First-principles data

Formula  Case  expt.  Functional  Remark  Result
amorphous HfO2 at zero adsorbate coverage  ligand transfer O* + NbF5 → O-NbF4* + F*, which hands F to a top Hf atom (originally bonded to 5 O), 1.19 nm² supercell  -  RPBE//r2SCAN+rVV10  not checked against measurements; one patch of a glass that a learned potential made  reaction energy from the separated reactants to the product -1.45 eV
amorphous Al2O3 film surface with an areal OH density of 7.2/nm²  reaction O-[C4H12NSi]* + MoCp2H2 → O-MoH(C5H5)2* + [C4H12NSi]H (MoCp2H2 = bis(cyclopentadienyl)dihydridomolybdenum) at a full inhibitor layer of bis(dimethylamino)dimethylsilane (bound by SiMe2(NMe2)2 + H* → SiC4H12N* + C2H7N; 1.8 per nm²), surface cell area 1.11 nm²  -  rev-vdW-DF2//r2SCAN+rVV10  not checked against measurements; one patch of a glass that a learned potential made; the slab has a lower form  final-state energy with products adsorbed, relative to reactants at infinite separation 1.40 eV
C2H5* → CH3* + CH2* reaction on nickel-terminated δ-Ni2Si(100) (axes b < a < c)  -  -  RPBE//rev-vdW-DF2  -  energy barrier for the surface reaction from the adsorbed initial state 1.01 eV
germanium  substitutional Cr dopant (Cr_Ge), net magnetization 2 μB (q = 0), 3 μB (q = -1)  Ge (Fd-3m): defect level above the valence band 0.12 eV (for Cr, 300 K, acceptor)  HSE06  may be a broken-symmetry spin state  transition level ε(0/-1) measured from the VBM 0.36 eV; transition level ε(0/-1) measured down from the CBM 0.44 eV
Pt(111) + 0.9 F nm⁻² (terrace)  etch step *PtF5 + *F → PtF6(g) (the Pt is an adatom, and takes F from the terrace), 1.07 nm² supercell  -  r2SCAN+rVV10  not checked against measurements; its electronic state is in doubt; other bonds change too  energy of reaction to the adsorbed products, desorption energy not included 0.10 eV
aqueous [CeF2(H2O)6]⁺  dodecahedral, doublet  -  B3LYP-D4/C-PCM with no outer waters  -  interatomic distance between bonded cerium and fluorine atoms 2.221 Å; min. Ce–water bond length 2.650 Å; longest Ce–O(H2O) bond 2.690 Å
the gas-phase dissociative electron attachment e⁻ + ScCl2(OiPr) → ScCl2 + OiPr⁻  -  -  PBE0-D3(BJ)//ωB97X-D3(BJ)  not checked against measurements  reaction threshold energy from thermochemistry at 0 K 3.45 eV
unpassivated silicon (100) in the p(2×2) tilted-dimer structure  surface Si atom (bonded to 3 Si, and to C of the adsorbate; 0.2 Å below the adsorbate-free surface's top heavy atom) beside reacted GaMe3 (split into C2H6Ga (on Si) and CH3 (on Si)), surface coverage 0.85 nm⁻²  -  HSE06 ΔSCF on r2SCAN+rVV10 geometries  its lab check passed, but had no case like this; other products may be lower  Si 2p3/2 BE (vs. E_vac of the adsorbate-free surface, one-point calibration to experiment) 104.40 eV; Si 2p3/2 relative binding energy (substrate line set to zero) 0.11 eV
gaseous Rh(acac)(C2H4)  name: (acetylacetonato)(ethylene)rhodium  -  ωB97X-D3(BJ)  -  ZPVE 4.582 eV
gaseous SiMeEt  name: ethyl(methyl)silicon  -  ωB97M-V//ωB97X-D3(BJ)  -  electron affinity (adiabatic) 0.38 eV
the reaction SiCl2N(CH3)2* → SiClN(CH3)2* + Cl* on Ni/Si-terminated NiSi(111)  -  -  rev-vdW-DF2  this method missed its lab check  energy barrier for the surface reaction from the adsorbed initial state 0.84 eV
Mg-doped wurtzite ZnO (50% of cations replaced), dopants in full columns along [0001]  Zn24Mg24O48 cell at zero stress, most favorable ferroelectric switching path found without constraints in 48 formula units  -  PBEsol  not checked against measurements; its saddle is one of uniform reversal  energy barrier to polarisation reversal, ΔE_b 41.8 meV per formula unit